Computed values

formula  space group  case  theory  electron affinity (EA) [eV]
Ge2Sb2Se5  P-3m1  sheet, 1 layer  r²SCAN+rVV10  4.59